Simulation summary

Task: estimate the ωB97X-D3(BJ) result for the transition state of the gas-phase protolysis RhF6 + CH3CH(CH3)OH → Rh(CH3CH(CH3)O)F5 + HF (quartet path).
Answer: Rh-F distance (breaking bond) 2.34 Å, Rh-F Mayer bond order (breaking bond) 0.30, H-O distance (breaking bond) 3.46 Å, H-O Mayer bond order (breaking bond) 0.00, Rh-O distance (forming bond) 2.93 Å and Rh-O Mayer bond order (forming bond) 0.11

Q: What does ωB97X-D3(BJ) give for an intermediate of the gas-phase ligand exchange Rh(CH3)3F3 + Al(CH3)3 → Rh(CH3)4F2 + Al(CH3)2F (doublet, whose only reacting bonds are the old Al-C and the new Al-F, off the path)?
A: The Rh-F distance (bond that the reaction breaks) is 3.48 Å, the Rh-F Mayer bond order (bond that the reaction breaks) is 0.00, the Al-C distance (bond that the reaction breaks) is 2.36 Å, the Al-C Mayer bond order (bond that the reaction breaks) is 0.45, the Rh-C distance (bond that the reaction forms) is 4.62 Å and the Rh-C Mayer bond order (bond that the reaction forms) is 0.00.